Computed values

Cu4Au3Al in P4/mmm
functional: r2SCAN
B0: 155 GPa

Y6Mg5Sn in Cmmm
functional: r2SCAN
B0: 48 GPa

ScSbSe in P4/nmm
functional: r2SCAN+rVV10
B0: 62 GPa

CdZn4Se5 in I-4m2
functional: r2SCAN
B0: 62 GPa

TlDy3Te2 in C2/m, No. 12
functional: r2SCAN
B0: 58 GPa

Ti5Re4Al in P4/mmm
functional: r2SCAN
B0: 198 GPa

cubic K2Sn2O3
functional: r2SCAN+rVV10
B0: 30 GPa

Sc4GeTe4 in C2/m, No. 12
functional: r2SCAN+rVV10
B0: 51 GPa

K3SbSe3 in P2_13, No. 198
functional: r2SCAN+rVV10
B0: 17 GPa

SmCrO3 in Pnma, No. 62
functional: r2SCAN+U
B0: 201 GPa

K2Ta15O32 in P-1, No. 2
functional: r2SCAN
B0: 126 GPa

Fe4Zn5 in I4/mmm, No. 139
functional: r2SCAN
B0: 126 GPa